First-principles data

Within PBEsol, the band of the Si-H stretch of SiH bonded to Ge and two Si (one mode per cell) at the reacting site after the step Si2H6(g) → Si2H5* + H* (at the two atoms of one dimer (bare Si and bare Ge)) on clean Si(001)-2×1 (2.4 nm² cell) (remark: not checked against measurements; the product may have lower forms; rough, from few k-points) is found to have an infrared intensity per cell, sum of the two in-plane polarizations of 9.9 km/mol.